DFT results

At the DFT (PBEsol) level, Fe4RuZr5 in No. 123 shows a DOS within ~0.2 eV of EF of 0.529 states/eV per atom, a near-EF spin polarization of 6.57 % and a largest local spin magnetic moment μ_spin of 0.319 μ_B. At the HSE12s level, In3Sr2Ba in No. 123 shows a DOS within ~0.2 eV of EF of 0.571 states/eV per atom. According to optB88-vdW, the (10-10) In3PdCa3Ge2 surface in No. 189 (6.3 Å thick) has a DOS within ~0.2 eV of EF of 0.935 states/eV per atom. At the HSE06 hybrid DFT level, the (100) W6Ta surface in No. 139 (6.3 Å thick) shows a DOS within ~0.2 eV of EF of 0.579 states/eV per atom. At the DFT-LDA level, Al4Ag5 in No. 139 shows a DOS within ~0.2 eV of EF of 0.353 states/eV per atom. At the HISS level, the (110) full-Heusler Ru2TiSi surface (6.3 Å thick) shows a DOS within ~0.2 eV of EF of 0.296 states/eV per atom. According to r2SCAN meta-GGA, the (100) GaNiPdMn surface in No. 119 (7.6 Å thick) has a DOS within ~0.2 eV of EF of 0.506 states/eV per atom, a near-EF spin polarization of -10.94 % and a largest local spin magnetic moment μ_spin of 4.381 μ_B. At the DFT-LDA level, the (110) AlCu2Mn Heusler alloy surface in No. 225 (8.3 Å thick) shows a DOS within ~0.2 eV of EF of 0.489 states/eV per atom and a largest local spin magnetic moment μ_spin of 4.161 μ_B. According to r2SCAN meta-GGA, PtTe5 in No. 10 has a DOS within ~0.2 eV of EF of 0.219 states/eV per atom. At the r2SCAN+SOC level, the (001) Ir2ZrSi surface in No. 63 (10.3 Å thick) shows a DOS within ~0.2 eV of EF of 0.636 states/eV per atom. According to r2SCAN meta-GGA, the (100) MoZrO4 surface in No. 65 (6.7 Å thick) has a DOS within ~0.2 eV of EF of 0.252 states/eV per atom, a near-EF spin polarization of 100 % and a largest local spin magnetic moment μ_spin of 1.150 μ_B. At the r2SCAN+rVV10 level, the (100) Cu4Co3 surface in No. 107 (6.2 Å thick) shows a DOS within ~0.2 eV of EF of 0.592 states/eV per atom, a near-EF spin polarization of -50.88 % and a largest local spin magnetic moment μ_spin of 2.084 μ_B.